Computed values

Task: estimate the optB88-vdW result for TaW3C2N2 (Cm) (-1.6% uniaxial strain along [001]).
Answer: density of states within about 0.2 eV of the Fermi energy 0.214 states/eV per atom

Q: What does rev-vdW-DF2 give for YGa (Cmcm) (+2% uniaxial strain along [100])?
A: The density of states within about 0.2 eV of the Fermi energy is 0.827 states/eV per atom and the average Fermi velocity is 2.936 10⁵ m/s.

Task: estimate the PBEsol result for Ta2Mn3Al (Cmmm).
Answer: density of states within about 0.2 eV of the Fermi energy 0.743 states/eV per atom, spin polarization ratio near the Fermi energy -72.59 % and largest single-site spin moment (m_max) 0.766 μB

Q: What does rev-vdW-DF2 give for YSc2Pd3 (P4/mmm)?
A: The density of states within about 0.2 eV of the Fermi energy is 0.693 states/eV per atom.

Q: What does r²SCAN+SOC give for Mg3Pd4Ga2 (P-3m1) (+2.4% biaxial strain in the (0001) plane)?
A: The density of states within about 0.2 eV of the Fermi energy is 0.346 states/eV per atom and the average in-plane stress (tensile positive) is 4.982 GPa.

Task: estimate the HSE06 result for Ca2Ni3CuSnSi (P3m1) (on the lattice of Ca2Ni3CuSiGe).
Answer: density of states within about 0.2 eV of the Fermi energy 0.409 states/eV per atom

Task: estimate the r2SCAN result for Ti5Mo4Al (P4/mmm).
Answer: density of states within about 0.2 eV of the Fermi energy 1.297 states/eV per atom

Q: What does PBEsol give for B2 CuTi (Pm-3m)?
A: The density of states within about 0.2 eV of the Fermi energy is 0.906 states/eV per atom, the average Fermi velocity is 2.831 10⁵ m/s, the spin polarization ratio near the Fermi energy is -0.58 % and the largest single-site spin moment (m_max) is 0.493 μB.

Q: What does vdW-DF-cx give for Pt3Ir2Co5 (P3m1)?
A: The density of states within about 0.2 eV of the Fermi energy is 1.254 states/eV per atom, the spin polarization ratio near the Fermi energy is -13.83 % and the largest single-site spin moment (m_max) is 1.780 μB.

Task: estimate the r2SCAN result for AuNi4 (Immm).
Answer: density of states within about 0.2 eV of the Fermi energy 1.217 states/eV per atom, spin polarization ratio near the Fermi energy -73.88 % and largest single-site spin moment (m_max) 0.769 μB

Task: estimate the HSE06 result for NbCr3Al2C2 (P3m1).
Answer: density of states within about 0.2 eV of the Fermi energy 0.312 states/eV per atom, polycrystalline shear modulus in the Voigt-Reuss-Hill approximation 142.1 GPa, VRH Young's modulus 347.0 GPa, C11 382.3 GPa, C12 110.1 GPa and C13 132.9 GPa

Task: estimate the LDA result for NiCu6 (Fmmm).
Answer: density of states within about 0.2 eV of the Fermi energy 0.423 states/eV per atom

Q: What does OFR2 give for ordered InAs0.5SbP2.5 (I-4m2)?
A: The density of states within about 0.2 eV of the Fermi energy is 0.349 states/eV per atom.

Q: What does LDA give for Ni2AuSn4 (R-3m) (+3.6% biaxial strain in the (11-20) plane)?
A: The density of states within about 0.2 eV of the Fermi energy is 0.417 states/eV per atom.

Q: What does rev-vdW-DF2 give for TaW2S4Se2 (Cm)?
A: The density of states within about 0.2 eV of the Fermi energy is 0.354 states/eV per atom.

Q: What does r2SCAN give for NbCo7 (Fm-3m)?
A: The density of states within about 0.2 eV of the Fermi energy is 0.753 states/eV per atom, the spin polarization ratio near the Fermi energy is -75.19 % and the largest single-site spin moment (m_max) is 2.054 μB.